Simulation summary

Task: estimate the r²SCAN result for GaPt₂La (P6₃/mmc).
Answer: number of electrons in occupied 4s states per Ga atom 1.2, E_F-referenced center of mass of the occupied Ga 4s partial DOS -7.25 eV, number of electrons in occupied 4p states per Ga atom 2.1 and E_F-referenced center of mass of the occupied Ga 4p partial DOS -3.64 eV

Q: What does r²SCAN give for PbLi₂P₂O₇ (R32)?
A: The m_h* (ab plane) is 3.6 m0 and the c-axis hole effective mass is 2.8 m0.

Task: estimate the r²SCAN result for Ba5SnGe2 (I4/mcm).
Answer: d_NN(Ge–Ge) 2.64 angstrom, shortest Ba–Ge bond length 3.47 angstrom and shortest Ba–Sn bond length 3.73 angstrom

Task: estimate the r2SCAN+rVV10 result for Y₄Sb₃S (Cmmm).
Answer: volume-specific absorption cross-section σ_abs/V of a small sphere in H₂O (400–700 nm) 12 μm²/μm³ and volume-specific absorption cross-section σ_abs/V of a small sphere in H₂O (700–1350 nm) 6.7 μm²/μm³